Calculated properties

[r²SCANh] delafossite CuBO2: magnetization M = 0.00 μ_B/atom